Calculated properties

r²SCAN+rVV10 gives Cmcm FeAl6(001) on Pmn21 AgCu2PS4(010) a smallest cross-interface atomic separation of 2.22 Å and an interface dipole of -1.31 eV.

r²SCAN+rVV10 predicts that Pm-3m HfIr3(110) on F-43m ZnS(110) has a smallest cross-interface atomic separation of 2.23 Å and an interface dipole of 0.0377 eV.

r²SCAN+rVV10 gives cubic cadmium fluoride (111) covered by face-centered cubic gold(111) a smallest cross-interface atomic separation of 2.64 Å and an interface dipole of -0.259 eV.

r²SCAN+rVV10 gives B1 lithium fluoride (100) covered by tetragonal trinickel phosphide (110) a smallest cross-interface atomic separation of 2.48 Å and an interface dipole of 0.877 eV.

r²SCAN+rVV10 predicts that cubic boron phosphide (110) covered by titanium disilicide (010) (Cmcm) has a smallest cross-interface atomic separation of 2.14 Å and an interface dipole of -1.41 eV.

r²SCAN+rVV10 predicts that P63/mmc Ti(0001) on Pm-3m BaSnO3(100), fit 2 has a smallest cross-interface atomic separation of 1.86 Å and an interface dipole of 1.23 eV.

r²SCAN+rVV10 predicts that P63/mmc Tc(0001) on Pmn21 Ag3PS4(010) has a smallest cross-interface atomic separation of 2.28 Å and an interface dipole of -0.755 eV.

r²SCAN+rVV10 predicts that Fm-3m Al(110) on P-3m1 Cs2PtC2(10-10) has a smallest cross-interface atomic separation of 3.90 Å and an interface dipole of 2.40 eV.

r²SCAN+rVV10 gives hexagonal aluminum nitride (10-10) covered by tetragonal ditantalum silicide (101) a smallest cross-interface atomic separation of 1.86 Å and an interface dipole of 0.235 eV.

r²SCAN+rVV10 gives Cmc21 Zn2PN3(100) on Fd-3m C(110) a smallest cross-interface atomic separation of 1.45 Å.

r²SCAN+rVV10 gives monoclinic magnesium metavanadate (201) covered by tetragonal Hf3Si2(110) a smallest cross-interface atomic separation of 2.04 Å and an interface dipole of -1.81 eV.

r²SCAN+rVV10 gives trigonal magnesium bromide (0001) covered by orthorhombic YGe(010) a smallest cross-interface atomic separation of 3.27 Å and an interface dipole of 0.291 eV.